{"formula": "SnI2Cl6", "sg": "#8", "xc": "HSE", "calculated minimum direct band gap [eV]": 2.96}